Calculated properties

[rev-vdW-DF2//r2SCAN+rVV10] (101) surface of α-cristobalite SiO2 at an initial F coverage of 4.9 nm⁻², after substitution of 2 F for each of 1.2 O atoms per nm², 1.63 nm² cell: vacuum level offset between the modified and unmodified surfaces (modified minus unmodified), referenced to the bulk-like region of the slab = 0.06 eV
[RPBE//rev-vdW-DF2] dissociation of adsorbed O2 into 2 adsorbed O atoms on Ru(0001) at an EtCp coverage of 1.9 nm⁻², 1.59 nm² cell (remark: no saddle, as the path falls straight to the products): maximum energy along the proposed path relative to the separately adsorbed products = 3.01 eV